## In-Ga-Zn oxide (amorphous, 1:4:1 metal atomic ratio), O vacancy (charge +1; the missing O was bonded to 2 Ga and 1 Zn; nearest metals Ga at 1.7 Å, Ga at 2.5 Å, Zn at 2.6 Å, Ga at 2.9 Å and Ga at 3.5 Å)
HSE06 results
remark: not checked against measurements; a learned potential made the glass; it may ionize in a larger cell
E_q − ½(E_(q−1) + E_(q+1)) (> 0: charge state q never stable): 0.51 eV

## indium zinc oxide (amorphous, 5 In per 1 Zn), interstitial H (charge 0; as H on metal; nearest metals Zn at 1.8 Å, In at 2.2 Å, In at 2.8 Å, In at 3.0 Å and Zn at 3.1 Å)
HSE06 results
remark: not checked against measurements; a learned potential made the glass; the structure isn't a minimum in HSE06
−U/2 with U = E(q+1) + E(q−1) − 2E(q), positive if this form is never stable, counting only the hydride at -1: 2.38 eV

## amorphous In-Ga-Zn oxide (In:Ga:Zn = 1:2:1), O vacancy holding one H (charge 0; as H on metal; the missing O was bonded to 2 In and 1 Ga; nearest metals Ga at 2.0 Å, In at 2.1 Å, In at 2.2 Å, In at 3.2 Å and Zn at 3.3 Å)
HSE06 results
remark: not checked against measurements; a learned potential made the glass; it may ionize in a larger cell
E_q − ½(E_(q−1) + E_(q+1)) (> 0: charge state q never stable): 0.58 eV

## amorphous In-Ga-Zn oxide (In:Ga:Zn = 1:1:4), interstitial H (charge 0; as H on metal; nearest metals Zn at 1.8 Å, Zn at 1.9 Å, Zn at 2.9 Å, Zn at 2.9 Å and Ga at 3.2 Å)
HSE06 results
remark: not checked against measurements; a learned potential made the glass
−U/2 with U = E(q+1) + E(q−1) − 2E(q), positive if this form is never stable, counting only the hydride at -1: 2.03 eV

## In-Ga-Zn oxide (amorphous, 5:1:6 metal atomic ratio), O vacancy with one H 3.5 Å away (charge 0; as H on metal; the missing O was bonded to 3 In; the metals nearest to the vacant site are In at 2.0 Å, In at 2.3 Å, In at 2.5 Å, In at 2.8 Å and Zn at 3.4 Å)
HSE06 results
remark: not checked against measurements; a learned potential made the glass; it may ionize in a larger cell
E_q − ½(E_(q−1) + E_(q+1)) (> 0: charge state q never stable): 1.49 eV